Simulation summary

Task: estimate the r²SCAN+rVV10 result for bis(ethylcyclopentadienyl)ruthenium adsorbed on a full inhibitor layer of ethanol (bound by EtOH + OH* → C2H5O* + H2O; 5.4 per nm²), less one molecule per cell, on amorphous Al2O3 with 7.2 OH per nm² (1.11 nm² cell) (remark: one patch of a glass that a learned potential made; the slab has a lower form).
Answer: shortest distance from the molecule's H to the surface's Al 2.57 Å, height of the precursor's Ru above the undisturbed layer's top heavy atom 2.6 Å and net Bader charge of the adsorbed molecule 0.00 e

Task: estimate the optB88-vdW result for Ti(OMe)4 adsorbed on bare C54-TiSi2(001) (molecularly adsorbed at 0.64 per nm²) (remark: not checked against measurements; the thin slab distorts; counts from the monomer, though the vapour can be largely dimers; the surface is metastable, as it has a lower form; a bond of the surface opens).
Answer: adsorption energy (negative if bound) -3.84 eV

Q: What does RPBE//rev-vdW-DF2 give for the fragmentation of surface-bound Mo(NH)F6 into surface-bound MoF6 and NH on the (001) face of beta-Mo2N terminated by molybdenum and nitrogen (remark: this method puts whole depositions too far uphill)?
A: The reaction energy (each species adsorbed separately) is -0.87 eV.

Task: estimate the transition-state theory on HSE06-D3(BJ)//r²SCAN+rVV10 result for the reaction OH* + Hacac → acac* + H2O (Hacac = acetylacetone (enol)) on wurtzite CoO(0001) with 5.7 bridging OH per nm² (a model of native cobalt oxide) (1.40 nm² supercell, gas pressure 10 Pa) (remark: not checked against measurements).
Answer: Arrhenius activation energy of desorption of the gaseous product (250 °C) 0.85 eV and log10 of the rate constant of desorption of the gaseous product in s⁻¹ (250 °C) 7.9

Task: estimate the PBEsol + non-self-consistent spin-orbit coupling on rescaled r²SCAN geometries result for a free-standing 0.44 nm thick (100) film of ruthenium monosilicide (RuSi) (space group Pm-3m) (3-atomic-layer slab with two Si-terminated surfaces).
Answer: density of states at the Fermi level 0.406 states/(eV atom)

Q: What does r2SCAN give for an O vacancy holding one H (charge 0; as H on metal; the missing O was bonded to 3 Ga; nearest metals Ga at 1.9 Å, Ga at 1.9 Å, Ga at 2.0 Å, Ga at 3.3 Å and Ga at 3.3 Å) in amorphous mixed oxide of indium, gallium and zinc in the atomic proportions 1:3:2 (remark: not checked against measurements; a learned potential made the glass; it may ionize in a larger cell; this form is never the stable one in HSE06)?
A: The standard deviation of the whole ESR pattern from In, Ga and H hyperfine splittings is 148.1 mT, the standard deviation of the whole ESR pattern from In, Ga and H hyperfine splittings (without the nucleus that adds most) is 35.5 mT and the participation ratio of the spin (as a share of a cell of about 170 atoms) is 0.026.

Task: estimate the scalar-relativistic CCSD(T) result for an isolated pair of neutral Br and Mo atoms (lowest electronic state found, relative to the separate atoms) (remark: not checked against measurements).
Answer: interaction energy (1 Å apart) 182.8 eV, interaction energy (1.1 Å apart) 118.7 eV, interaction energy (1.2 Å apart) 77.39 eV, interaction energy (1.3 Å apart) 50.10 eV, interaction energy (1.4 Å apart) 32.09 eV and interaction energy (1.5 Å apart) 20.29 eV

Task: estimate the r2SCAN result for an O atom (bonded to 1 In and 2 Ga; 2.74 Å from the defect) at an O vacancy (charge +2; the missing O was bonded to 1 In and 3 Ga; nearest metals In at 2.0 Å, Ga at 2.2 Å, Ga at 2.4 Å, Ga at 2.8 Å and Ga at 3.3 Å) in amorphous InGaO_x (In/Ga = 1/5) (remark: such values missed their lab check; a learned potential made the glass; includes a lasting rearrangement of the glass).
Answer: quadrupole coupling C_Q of ¹⁷O 5.27 MHz and field-gradient asymmetry η 0.15

Task: estimate the PBEsol on r²SCAN geometries result for a recoiling N atom in aluminum nitride (AlN) (space group P6_3mc) (wurtzite, coordinated by 4 Al, 192-atom supercell at 0 K, recoil direction about 3° from [11-20] and 38° from the direction to a bonded neighbor, impact parameter 0.2 Å with the N atom 3.1 Å ahead, single trajectory at a recoil energy of 20.6 eV) (remark: not checked against measurements).
Answer: energy stored in the relaxed damage 8.49 eV

Q: What does HSE06 on r²SCAN geometries give for a Zn atom (bonded to 5 O; 3.64 Å from the defect) at interstitial H (charge -1; as a hydroxyl; nearest metals Ga at 2.4 Å, Zn at 2.5 Å, In at 3.1 Å, Ga at 3.4 Å and Zn at 3.6 Å) in amorphous InGaZnO4 with a low mass density of 5.53 g cm⁻³ (remark: such values missed their lab check; a learned potential made the glass; metals trap two of the electrons, and in HSE06 such forms are almost never as stable as charge +1; includes a lasting rearrangement of the glass)?
A: The quadrupole coupling C_Q of ⁶⁷Zn is 25.3 MHz.

Task: estimate the harmonic transition-state theory on r²SCAN+rVV10//rev-vdW-DF2 result for the reaction Al(N(CH3)2)(acac)* → Al(N(CH3)2)* + acac* on Al/Sc-terminated Al3Sc(111) (acac: acetylacetonate) (remark: the same calculation in rev-vdW-DF2 missed its lab check on barriers; DFT didn't follow the whole path).
Answer: log10 of the forward rate constant in s⁻¹ (200 °C) 2.1, log10 of the forward rate constant in s⁻¹ (300 °C) 4.1, log10 of the forward rate constant in s⁻¹ (400 °C) 5.4 and log10 of the backward rate constant in s⁻¹ (300 °C, per site at unit coverages) 5.9

Task: estimate the r²SCAN+rVV10 with HSE06 band edges result for B in an interstitial position in 2H-molybdenum diselenide (remark: a lower state may be missing; a charge may not be stable; such peaks were too low in GaN).
Answer: emission peak if radiative (hole capture at charge -1) 0.46 eV

Q: What does r²SCAN+rVV10//rev-vdW-DF2 give for the reaction Ru(cyclo[C(CHCH3)CHCHCHCH])(EtCp)* → Ru(EtCp)* + cyclo[C(CHCH3)CHCHCHCH]* on Al-terminated RuAl(100) (remark: this method puts whole depositions too far uphill; a bond is so stretched that an adsorbate may be little more than its pieces)?
A: The reaction energy (each species adsorbed separately) is -1.10 eV.

Task: estimate the r²SCAN-D4/SMD//B3LYP-D4 with 12 explicit outer waters result for the ligand exchange [Zr(OH)4(H2O)2] + H2PO2⁻ + H⁺ → [Zr(H2PO2)(OH)3(H2O)2] + H2O in water (ligand, in any protonation state: hypophosphite) (remark: not checked against measurements, and ωB97M-V/SMD's mean absolute error on binding constants is 1.8 log units).
Answer: log10 of the equilibrium constant at 25 °C 8.6

Q: What does HSE06 on r²SCAN geometries give for a recoiling C atom in silicon carbide (SiC) (space group F-43m) (184-atom simulation box at 0 K, individual trajectory at recoil energy 22.6 eV, 4 bonded Si neighbours, impulse along [1 0.08 0.09] at 55° to the direction towards one of them, C atom 4.3 Å forward along the recoil axis and 0.5 Å off it) (remark: not checked against measurements)?
A: The energy stored in the relaxed damage is 11.74 eV.

Q: What does LC-ωPBE-D3(BJ)/SMD//B3LYP-D4 give for the wet-etch step in which aqueous F⁻ breaks the Si-Cl bond of SiH(SiH3)2-Cl (a model cluster for silicon previously etched with a halogen) (3 extra explicit H2O, [etchant] = 1 M, associative alternative to the lowest pathway found) (remark: this method missed its lab check; rough, as a constrained structure stands in for a saddle)?
A: The Gibbs energy barrier at 25 °C (largest rise from the reactants or any minimum reached first) is 36.6 kJ/mol.

Q: What does r2SCAN give for an O atom (bonded to 3 In and 1 Zn; to 3 In without the defect; 3.38 Å from the defect) at interstitial H (charge -1; as a hydroxyl; nearest metals In at 2.6 Å, Ga at 2.7 Å, In at 2.8 Å, In at 2.9 Å and In at 2.9 Å) in amorphous In-Ga-Zn oxide (In:Ga:Zn = 2:2:1) (remark: not checked against measurements; a learned potential made the glass; the structure isn't a minimum in HSE06; metals trap two of the electrons, and in HSE06 such forms are almost never as stable as charge +1; includes a lasting rearrangement of the glass; without the cell's charged background, about 0.2 eV higher per unit of positive charge; with the core hole its sign may differ)?
A: The initial-state O 1s binding-energy shift (relative to its element's mean in the defect-free film) is 0.33 eV and the initial-state O 1s binding-energy shift (relative to the same atom without the defect) is 0.07 eV.

Task: estimate the rev-vdW-DF2 result for C adlayer on the Ru(0001) surface (surface cell area 1.02 nm²).
Answer: work function (13.8 per nm²) 5.90 eV, mean Bader charge per adsorbate (13.8 per nm²) -0.40 e, work function (15.7 per nm²) 5.85 eV and mean Bader charge per adsorbate (15.7 per nm²) -0.36 e

Task: estimate the PBEsol result for Si-doped rutile TiO2 (1 Si replacing Ti in 8 formula units) ((110) layer locked in plane to the SnO2 lattice, P1 space group, parent rutile cell with b ≥ a) (remark: the same calculation in r2SCAN+rVV10 missed its lab check; for one orientation of the dopants; the cell is polar, so this may be a frozen ferroelectric's response; r2SCAN+rVV10 missed a lab check of how strain shifts anatase's soft mode; undoped rutile TiO2 comes out much too soft).
Answer: soft-mode frequency along a 76 cm-1, soft-mode frequency along b 110 cm-1, soft-mode frequency along c 76 cm-1, soft-mode share of the ionic permittivity along a 0.20, soft-mode share of the ionic permittivity along b 0.13 and soft-mode share of the ionic permittivity along c 0.28

Task: estimate the ωB97M-V/C-PCM//B3LYP-D4 result for Si-Si bond cleavage in SiH2F-SiH3 (a cluster model of silicon) by OH⁻ in aqueous solution (explicit solvation by 3 further H2O, 1 mol dm⁻³ etchant, by an associative mechanism) (remark: this method missed its lab check; no saddle was found, so a constrained structure stands in for it; in ωB97M-V/SMD it lies below a neighboring minimum, so is no barrier from that side).
Answer: Gibbs energy of the first transition state relative to the separated reactants (Si-O forms and H transfer, 25 °C) 35.9 kJ/mol

Task: estimate the a collision-limit estimate on r²SCAN-D4//PBE0-D3(BJ) result for the gas-phase reaction GeMe(NH2)3 → Ge(NH2)3 + Me (remark: not checked against measurements).
Answer: log10 of an upper bound on the high-pressure rate constant in s⁻¹ (200 °C) -13.9, log10 of an upper bound on the high-pressure rate constant in s⁻¹ (300 °C) -8.3 and log10 of an upper bound on the high-pressure rate constant in s⁻¹ (400 °C) -4.4

Q: What does r²SCAN+rVV10 give for the reaction Hf* + 4 F* + 2 SiCl4(g) → Hf vacancy + HfF2Cl2(g) + 2 SiFCl3(g) at a top Hf atom (originally bonded to 6 F) on HfF4 (100) (1.52 nm² surface cell) (remark: this method missed its lab check on which materials etch)?
A: The overall reaction energy per atom removed is 2.93 eV.

Q: What does CCSD(T)//ωB97X-D3(BJ) give for the gas-phase dissociation AlFI2 → AlFI + I (remark: not checked against measurements)?
A: The bond dissociation energy at 0 K is 3.38 eV.

Task: estimate the harmonic transition-state theory on r²SCAN+rVV10//rev-vdW-DF2 result for the reaction Ir(cyclo[CCHCHCHCH])(C2H4)2* → Ir(C2H4)2* + cyclo[CCHCHCHCH]* on Ir(211) (remark: the same calculation in rev-vdW-DF2 missed its lab check on barriers; the barrier may be too low, as DFT didn't follow the whole path).
Answer: log10 of the forward rate constant in s⁻¹ (200 °C) 5.4, log10 of the forward rate constant in s⁻¹ (300 °C) 6.6, log10 of the forward rate constant in s⁻¹ (400 °C) 7.5 and log10 of the backward rate constant in s⁻¹ (300 °C, per site at unit coverages) 5.6

Q: What does DD-PBE0 on HSE06 geometries give for a N monovacancy in disilicon dinitride oxide (Si2N2O) (space group Cmc2_1) (charge +2, spin 1/2, about C1 symmetry, nucleus: Si with 1 O at 1.59 Å and 2 N at 1.69 to 1.70 Å, with the most spin) (remark: this charge is never the stable one; the isotropic part lacks core polarization)?
A: The isotropic ²⁹Si hyperfine coupling a is -240 MHz and the axial ²⁹Si hyperfine coupling b (A∥ = a + 2b) is -29.0 MHz.

Q: What does LAK on r²SCAN geometries give for an In atom (bonded to 5 O at 2.07 to 2.20 Å) in amorphous mixed oxide of indium, gallium and zinc in the atomic proportions 2:1:1 (non-defective cell, melt-quench realization 5) (remark: such values missed their lab check, which had only other elements; a learned potential made the glass)?
A: The quadrupole coupling C_Q of ¹¹⁵In is 167 MHz.

Task: estimate the r2SCAN result for an extra C atom in amorphous Ru50Ta50 (in one cell, at the most stable site, with nearby atoms Ru 2.10, Ta 2.14, Ta 2.15, Ru 2.17, Ta 2.17, Ta 2.21 Å away) (remark: a learned potential made the glass).
Answer: Bader charge of C -1.58 e, rough partial volume of C 5.5 Å³ and largest displacement of a host atom (one of Ta) 0.45 Å

Q: What does DD-RSH-CAM give for C in an interstitial position in C-type yttrium oxide (remark: a lower state may be missing; this method missed its lab check)?
A: The highest stable charge is 4 e and the lowest stable charge is -2 e.

Task: estimate the HISS result for O interstitial near the amorphous Al2O3/amorphous InGaZnO4 interface (2.3 Å from interface 1 in a-InGaZnO4, bonded to 2 O for q = +2 and to 2 Ga + 1 Zn for q = -2, E_F at the VBM of a-InGaZnO4, relative to O2 molecules) (remark: one site in one model; the defect moves or rebonds away from this site; not converged with the cell's size; not checked against measurements).
Answer: formation energy (charge -1) 3.05 eV

Q: What does CCSD(T)//ωB97X-D3(BJ) give for the gas-phase dissociative ionization e⁻ + TiMeF2 → TiMeF + F⁺ + 2 e⁻ (remark: not checked against measurements)?
A: The thermochemical threshold energy at 0 K is 23.93 eV.

Q: What does RPBE give for the Ru adatom on Ru2Al3(110) (Os2Al3-type, Al/Ru-terminated) (ideal truncation of the bulk crystal) (remark: not checked against measurements; its lowest form is Ru on Al's site plus Al adatom; uses lower magnetic states in which it wasn't relaxed; this ideal face wouldn't be stable in equilibrium)?
A: The effective formation energy (against the bulk, stoichiometric crystal at 300 °C) is 1.46 eV.

Q: What does r2SCAN give for a Zn atom (bonded to 4 O; 3.70 Å from the defect) at an O vacancy holding one H (charge -1; as H on metal; the missing O was bonded to 3 Ga; nearest metals Ga at 1.8 Å, Ga at 1.9 Å, Ga at 2.3 Å, Zn at 3.1 Å and Zn at 3.2 Å) in amorphous GaZnO_x (Ga/Zn = 1/1) (remark: not checked against measurements; a learned potential made the glass; metals trap two of the electrons, and in HSE06 such forms are almost never as stable as charge +1; without the cell's charged background, about 0.2 eV higher per unit of positive charge; with the core hole its sign may differ)?
A: The initial-state Zn 1s binding-energy shift (relative to its element's mean in the defect-free film) is 0.12 eV and the initial-state Zn 1s binding-energy shift (relative to the same atom without the defect) is -0.01 eV.